Computed values

Task: estimate the r²SCAN-D4//rev-vdW-DF2 result for ZrF4(s) (framework structure, space group P42/m, 8 formula units per primitive cell) (remark: the same calculation in rev-vdW-DF2 missed its lab check on differences between like compounds; melting and decomposition are ignored).
Answer: vapour pressure at 25 °C expressed as log₁₀(p/Pa) -24.8, vapour pressure at 400 °C expressed as log₁₀(p/Pa) -2.1, vapour pressure at 450 °C expressed as log₁₀(p/Pa) -0.9, vapour pressure at 500 °C expressed as log₁₀(p/Pa) 0.2 and sublimation point at 1 Torr 888 K

Q: What does PBE0-D4//rev-vdW-DF2 give for solid Ru3(CO)12 (molecular crystal, space group P21/c, 4 formula units per primitive cell) (remark: the same calculation in rev-vdW-DF2 missed its lab check on differences between like compounds; melting and decomposition are ignored; this method overstates metal-organics' vapor pressures, on average over tenfold)?
A: The vapour pressure at 0 °C expressed as log₁₀(p/Pa) is -2.6, the vapour pressure at 25 °C expressed as log₁₀(p/Pa) is -0.8, the vapour pressure at 50 °C expressed as log₁₀(p/Pa) is 0.7, the vapour pressure at 100 °C expressed as log₁₀(p/Pa) is 3.2 and the sublimation point at 1 Torr is 350 K.